| Compound | Symmetry | Case | Method | Remark | Result |
|---|---|---|---|---|---|
| a-InZnO (In:Zn = 1:3) | - | O atom (of a hydroxyl; neighbours Zn at 1.97 Å (which has 4 O), Zn at 2.07 Å (4 O), Zn at 2.15 Å (4 O); H at 1.006 Å; 1.01 Å from the defect) at interstitial H (charge +1; as a hydroxyl; nearest metals Zn at 2.4 Å, Zn at 2.5 Å, Zn at 2.6 Å, In at 2.7 Å and Zn at 2.8 Å) | r2SCAN ΔSCF | a learned potential made the glass; includes a lasting rearrangement of the glass; without the cell's charged background, about 0.2 eV higher per unit of positive charge | core-level O 1s binding-energy shift (relative to its element's mean in the defect-free film) 1.54 eV |
| amorphous SiO2 with 1.4 free OH per nm² | - | etch step (*O)2SiF2 + HF(g) → (*O)SiF3 + *OH (HF breaking the Si-O back bond; once the site has reacted with 1 HF), at the Si that starts bonded to F at 1.58, F at 1.58, O at 1.59 and O at 1.60 Å, whose 1.60 Å bond breaks, 1.45 nm² cell | r2SCAN+rVV10 | one patch of a glass that a learned potential made; one site of one small amorphous model; the surface is metastable, as it has a lower form | highest occupied level of the slab (before the step, relative to vacuum) -8.13 eV; lowest unoccupied level of the slab (before the step, relative to vacuum) -2.26 eV; change in the cell's outward dipole (at the transition state, from the surface before the step) 0.06 e Å |
| gold | Fm3̄m, cubic | freestanding 3.1-nm-thick (100)-oriented thin film, thickness 15 ML, temperature 300 K, current direction [011] | DFT-r2SCAN | not checked against measurements | ballistic conductance per width (Fermi level shifted by -0.2 eV) 34.3 G₀/nm; ballistic conductance per width (Fermi level shifted by -0.1 eV) 34.9 G₀/nm; ballistic conductance per width (Fermi level shifted by +0.1 eV) 35.1 G₀/nm; ballistic conductance per width (Fermi level shifted by +0.2 eV) 35.1 G₀/nm |
| substoichiometric polar Pca2_1 HfO₂ with uncompensated oxygen vacancies occupying 4.69% of the O sublattice | - | σ = 0, Hf₃₂O₆₁ simulation cell, monodomain, direction 1 = longest axis, direction 3 = +P defined from the fluorite structure | DFT (LDA) | not checked against measurements | elastic constant C11 414 GPa; elastic constant C22 390 GPa; elastic constant C33 342 GPa; elastic constant C23 125 GPa; elastic constant C13 126 GPa; elastic constant C12 166 GPa |
| Si(100)-(2×1) with every dimer capped by one OH and one H, the OH groups aligned on one side of the row | - | O atom (bonded to 2 Si of the surface) of reacted MeSO3H (split into CH4O2S (with no bond to the surface) and O (on Si)), surface coverage 0.85 nm⁻² | HSE06 ΔSCF on r2SCAN+rVV10 geometries | not checked against measurements; other products may be lower | core-level O 1s binding-energy shift (relative to O bonded to S in gaseous MeSO3H) -2.76 eV |
| O vacancy in amorphous In–Ga–O with a cation ratio In:Ga of 2:1 | - | structure 1, 180 atoms per cell, EF = EC, μ = ½E(O₂) | DFT-r2SCAN | a learned potential made the glass; not checked against measurements | formation energy at the most stable site (charge +2) 1.40 eV; formation energy at the most stable site (charge 0) 2.78 eV |
| single Ta atom on freestanding pristine monolayer MoSe₂ in the 1H phase | - | - | HSE06+rVV10 on r2SCAN+rVV10 geometries | not checked against measurements; the top is a crossing of two electronic states; a trap on the path costs more to leave; the highest hop lies on one face, not in the crossing | barrier to pass through the sheet from where it lands 0.33 eV |
| a-InGaZnO₄ (6.9 OH/nm²) | - | Al atom (in AlClHO; bonded to O and Cl, and to 2 O of the surface) of the adsorbed product of the step O-AlMeCl* + H2O → O-AlCl(OH)* + CH4 (earlier: AlMe2Cl monomer binds at O-H and loses Me as CH4), surface coverage 0.86 nm⁻² | r2SCAN+rVV10 | one small patch, and a learned potential made the glass; the surface is metastable, as it has a lower form; the product may have lower forms | bond length Al-O 1.79 Å; bond length Al-Cl 2.12 Å; shortest bond length Al-O (to the surface) 1.72 Å; longest bond length Al-O (to the surface) 1.82 Å; height above the adsorbate-free surface's top heavy atom 0.9 Å |
| bare Cu(111) | - | one impact of a neutral 25 eV H atom, incident along the normal, on a line that passes 0.71 Å from Cu at the top and 1.90 Å from Cu at the top, slab at 0 K, at the moment of the greatest force on the projectile | r2SCAN molecular dynamics | the total energy wasn't well conserved; one trajectory, not a mean; leaves out the loss to the electrons, which may be larger | kinetic energy of the projectile 13.45 eV |
| O vacancy with one extra N atom near the interface between (001)-oriented bixbyite In₂O₃ and an amorphous Al₂O₃ overlayer | - | distance to interface 1: 2.4 Å, bixbyite In₂O₃ side | HISS | one site in one model; the same calculation in HSE06 missed its lab check | transition level above valence band of bixbyite In2O3 (+3/0) 2.07 eV; transition level above valence band of bixbyite In2O3 (0/-1) 2.50 eV |
| gas-phase dissociation AlF3(thf) → AlF2(thf) + F | - | thf: tetrahydrofuran | PBE0-D3(BJ)//ωB97X-D3(BJ) | not checked against measurements | bond dissociation energy at 0 K 6.91 eV |
| Co2Al9 | P21/c | r2SCAN structure, axes a < b < c | r2SCAN + Boltzmann transport with a constant relaxation time | this method missed its lab check on Hall coefficients for a constant mean free path; so anisotropic that a polycrystal's value can lie far from the mean | ordinary weak-field Hall coefficient at 295 K (negative if electron-like) (averaged over directions) 1.70 ×10⁻¹⁰ m³/C |
| bare Cu(111) versus amorphous SiO2 with 4.1 OH per nm² | - | initial uptake of trichloro(cyclopentadienyl)hafnium after the inhibitor aniline (100 Pa; a layer with a one-molecule gap in each cell wherever it stays), precursor at 10 Pa | transition-state theory on optB88-vdW//r2SCAN+rVV10 (no better than guessing on published processes) | r2SCAN+rVV10 missed its lab check on sticking probabilities; first steps on ideal surfaces, not a film's selectivity; one patch of a glass that a learned potential made; the limits are for a further step that takes 1 s or no time; the slab has a lower form; this approach missed its lab check on selectivity; uptake on Cu(111) may be too low; uptake on SiO2 may be too low | lower limit of log10 of the uptake rate on Cu(111) over that on SiO2 (150 °C) -8.7; lower limit of log10 of the uptake rate on Cu(111) over that on SiO2 (250 °C) -9.6; lower limit of log10 of the uptake rate on Cu(111) over that on SiO2 (350 °C) -9.9; upper limit of log10 of the uptake rate on Cu(111) over that on SiO2 (150 °C) 0.1; upper limit of log10 of the uptake rate on Cu(111) over that on SiO2 (250 °C) 0.7; upper limit of log10 of the uptake rate on Cu(111) over that on SiO2 (350 °C) 1.0 |
| substitutional Cl on the Al site at the Al₃Sc(111)/Ru(0001) coincidence interface | - | solute coverage 1 atom per 0.87 nm², 3:13 coincidence cell, 16.1° rotation, Ru strained 2.7% and 2.7% | DFT-PBEsol | the same calculation in r2SCAN missed its lab check; an idealized interface, with no sites tried inside the Ru; the two sides sheared, so it depends on the coverage; the conductor would break within itself first | Rice-Wang change in the work of separation per solute atom (negative if embrittling) (solute on the Ru fracture surface) -1.76 eV |
| W_Cu substitution at the (101)[010] STGB in θ-CuAl₂ | - | 1.08 solute atoms/nm² | DFT-r2SCAN | a lower structure of the clean boundary exists | shortest W-Al distance 2.54 Å; shortest W-Cu distance 2.55 Å; Bader charge of the W solute -3.49 e; expansion normal to the boundary, relative to the clean one 0.09 Å |
| a free-standing (001) film of 6 cation layers cut from monoclinic (P21/c) Hf0.5Zr0.5O2 | - | Hf and Zr in alternate planes, with 1 HF taken up on each face per 27 Å² cell | r2SCAN on r2SCAN+rVV10 geometries | not checked against measurements | surface energy (mean of both faces, relative to the crystal and free HF at 0 K) 0.14 J/m²; energy relative to the bulk monoclinic (P21/c) phase and free HF at 0 K 38.4 meV per cation; energy of the crystal that it was cut from relative to the bulk monoclinic (P21/c) phase 0.3 meV per cation; energy change from the bare film (per HF taken up, negative if favorable) -2.544 eV |
| non-crystalline In–Ga–Zn oxide with [In]:[Ga]:[Zn] = 1:2:1 | - | O atom (bonded to 1 In and 2 Zn; to 1 In, 1 Ga and 2 Zn without the defect; 2.49 Å from the defect) at an O vacancy holding two H (charge +2; as one H on metal and a hydroxyl; the missing O was bonded to 2 In, 1 Ga and 1 Zn; nearest metals Zn at 2.0 Å, Ga at 2.1 Å, In at 2.5 Å, In at 2.9 Å and Ga at 3.2 Å) | HSE06 on r2SCAN geometries | such values missed their lab check; a learned potential made the glass | quadrupole coupling C_Q of ¹⁷O 5.15 MHz |
| CH₃CH₂CH₂/Ru(101̄1) | - | - | RPBE//rev-vdW-DF2 | the same calculation in rev-vdW-DF2 missed its lab check | formation energy (against CH4(g) and H2(g)) 2.30 eV |
| a-SiC:H (42 at.% H, Si₄₀C₄₄H₆₀) | - | reaction Si-H + NH3 → Si-NH2 + H2 of one molecule with one Si-H bond, for the bond with the lowest-lying transition state identified | r2SCAN+rVV10 | barely checked against measurements; the glass is a bond-switching model; probably about 0.2 eV too low, to judge by coupled cluster on molecules | activation barrier (from the molecule's lowest state beside the bond) 1.40 eV |
| layered hexagonal (held flat) Al0.75Sc0.25N with In on 12.5% of the cation sites | - | stress-free, one quasi-random Al30Sc12In6N48 cell | DFT (LDA) | not checked against measurements | lattice constant a 3.427 Å; lattice constant c 4.305 Å |
| an O vacancy near the interface of amorphous Al2O3 on amorphous InGaZn4O7 | - | 1.3 Å into the amorphous Al2O3 from interface 2, at a site bonded to 2 Al + 1 In | DFT-r2SCAN | one site in one model; shallow levels aren't counted; includes a wider rearrangement of the stack; a lower structure may be missing | stable charge across the gap of amorphous InGaZn4O7 2 e |
| a-GaZnO (Ga:Zn = 2:1) | - | Zn atom (neighbours O at 1.92, 1.98 and 2.08 Å; H at 1.75 Å; nearest metal Zn at 2.95 Å; 1.75 Å from the defect) at an O vacancy holding one H (charge -1; as H on metal; the missing O was bonded to 2 Ga and 2 Zn; nearest metals Ga at 1.1 Å, Ga at 1.7 Å, Zn at 2.5 Å, Ga at 3.2 Å and Zn at 3.4 Å) | LAK on r2SCAN geometries | such values missed their lab check; a learned potential made the glass; metals trap two of the electrons, and in HSE06 such forms are almost never as stable as charge +1; includes a lasting rearrangement of the glass | quadrupole coupling C_Q of ⁶⁷Zn -20.9 MHz; field-gradient asymmetry η 0.84 |
| clean m-ZrO₂(1̄11) | - | C atom (bonded to 3 H and Si; one of 2 alike) of intact adsorbed SiMe2(NMe2)2, surface coverage 0.75 nm⁻² | PBEsol ΔSCF on r2SCAN+rVV10 geometries | its lab check passed, but had no case like this | core-level C 1s binding energy (from the vacuum level of the adsorbate-free surface, calibrated to one measured line) 289.61 eV |
| gas-phase reaction TiCp2Et2 → TiCp2HEt + C2H4 | - | - | r2SCAN-D4//PBE0-D3(BJ) | not checked against measurements | reaction enthalpy at 298 K 100.3 kJ/mol |
| surface-hydroxylated m-HfO₂(1̄11) (2.3 OH_t and 2.3 OH_br per nm²) | - | C atom (bonded to O, and to Hf of the surface) of intact adsorbed CO, surface coverage 0.76 nm⁻² | HSE06 ΔSCF on r2SCAN+rVV10 geometries | its lab check passed, but had no case like this; less sure, as electrons probably drifted into a level that the hole pulls down | core-level C 1s binding energy (from the vacuum level of the adsorbate-free surface, calibrated to one measured line) 294.31 eV |
| iridium | Fm3̄m, cubic | silver replacing iridium at the pure edge (1/2)⟨110⟩ dislocation, dislocation with b = 1/2⟨110⟩ lying along ⟨112⟩ in the (111) slip plane, defect–image distance 9.4 Å along the line | r2SCAN on PBEsol geometries | this method missed its lab check in other metals | binding energy to the dislocation (positive if they attract) 1.00 eV |
| reaction Mo(C6H6)(CO)3* → Mo(cyclo[CCHCHCHCHCH])(CO)3* + H* on Mo(110) precovered with 11.4 O per nm² | - | slab cell with a surface area of 1.75 nm² | rev-vdW-DF2 | the layer has a lower arrangement that the search missed; the layer rearranges into a higher form than its reference, and a lower one may exist | C-H distance in the transition state (breaking bond) 1.64 Å; magnitude of the transition state's imaginary frequency (rigid slab) 477 cm-1; net Bader charge on the adsorbate in the transition state -1.56 e; zero-point correction to the forward barrier -0.17 eV |
| an isolated pair of neutral Mn and Zn atoms | - | lowest electronic state found, relative to the separate atoms | scalar-relativistic MP2 | not checked against measurements; less sure, as one determinant describes the pair poorly | interaction energy (1.2 Å apart) 38.79 eV; interaction energy (1.8 Å apart) 4.808 eV |
| gas-phase electron-impact dissociative ionization VO(OH)₃ + e⁻ → OH⁺ + VO(OH)₂ + 2e⁻ | - | - | CCSD(T)//ωB97X-D3(BJ) | not checked against measurements; some of this molecule's thresholds have a large triples correction | thermochemical threshold energy at 0 K 17.17 eV |
| (CH3)3CNH adsorbed on Si-terminated Mo5Si3(110) | - | - | RPBE//rev-vdW-DF2 | the same calculation in rev-vdW-DF2 missed its lab check | formation energy (against CH4(g), NH3(g) and H2(g)) 3.08 eV |
| wurtzite AlN with Zn on 4.17% of the cation sites and Sn on 4.17% of the cation sites | - | stress-free, one quasi-random Al44Zn2Sn2N48 cell | DFT-PBEsol | not checked against measurements | lattice constant a 3.133 Å; lattice constant c 5.024 Å |
| non-crystalline In–Ga–Zn oxide with [In]:[Ga]:[Zn] = 1:1:2 | - | 12 O atoms (those within 4 Å of the defect) at interstitial H (charge -1; as H on metal; nearest metals Ga at 1.7 Å, In at 1.9 Å, Zn at 2.7 Å, In at 3.1 Å and Zn at 3.2 Å) | DFT-r2SCAN | not checked against measurements; a learned potential made the glass; usually not the lowest form at this charge; without the cell's charged background, about 0.2 eV higher per unit of positive charge | mean initial-state O 1s binding-energy shift (relative to the same atoms without the defect) 0.10 eV |